BEEF-vdW run on tetragonal NbTiN (P4/nmm) finished: elastic stiffness coefficient c33 = 243.6 GPa, elastic stiffness coefficient c44 = 60.59 GPa, Poisson's ratio (Hill) = 0.308, longitudinal sound speed in the polycrystalline material = 6.888 km/s, polycrystalline shear wave velocity = 3.628 km/s, θD from elastic constants = 511.8 K
HSE06 run on tetragonal Pb2SnTiO6 (P4mm) finished: theoretical band-gap energy = 3.43 eV
BLYP run on orthorhombic SnGe2STe2 (Imm2) (remark: doubtful: it includes the strain energy of another functional's geometry) finished: formation energy = -0.17 eV atom⁻¹
PBEsol run on rhombohedral Sn5S2SeTe2 (R-3m), -0.8% (0001) biaxial strain finished: cell volume per atom = 26.8 Å^3/atom
WC run on orthorhombic Ba2MgAs2 (Cmc2_1) (remark: doubtful: it includes the strain energy of another functional's geometry) finished: formation energy = -1.06 eV atom⁻¹
r2SCAN run on rhombohedral Ru2PtAl4 (R-3m) finished: bulk modulus K = 177 GPa
HSE06 run on cubic SnS (Pm-3m) finished: theoretical band-gap energy = 0.00 eV; vs experiment: SnS (herzenbergite, Pnma): band gap = 1.1 eV (indirect)
r2SCAN+D3(BJ) run on monoclinic SeTe (C2/m) finished: ρ = 5.690 g cm⁻³, avg. NN distance rNN = 2.582 angstrom, lattice constant a = 6.040 angstrom, b = 8.799 angstrom, c lattice constant = 4.804 angstrom, interaxial angle β in the conventional cell = 109.2 degrees
mBEEF run on trigonal Ir3AgCu2 (P3m1), lattice parameters set to Co3AgCu2 values finished: theoretical band-gap energy = 0.00 eV
AM05 run on LaLuO3 (P3m1) finished: directional harmonic mean hole mass ⟨1/mh*⟩⁻¹ = 1.095 m_0
PET-OMat-S (machine-learned potential) run on orthorhombic AgYS2 (Amm2) finished: formation energy = -1.32 eV atom⁻¹
r2SCAN run on tetragonal CuAuSn (I4/mmm), +2% (001) biaxial strain finished: lattice strain Δd/d0 of the (001) planes = -2.092 %
PBEsol run on Pt4NiAg (P4/mmm), spins alternating (100) planes finished: magnetic moment per atom = 0.00 μB/atom
MACE-MPA-0 (machine-learned potential) run on rhombohedral V3Sb2 (R-3m) finished: formation energy = -0.13 eV atom⁻¹
LDA run on tetragonal Cs2N3Br (P4/mbm) (remark: doubtful) finished: effective mass of electrons = 0.67 m_0
PBEsol run on monoclinic Ag3Cd2PO6 (C2/m) (remark: without LO-TO splitting) finished: highest Γ-point phonon frequency = 721 cm⁻¹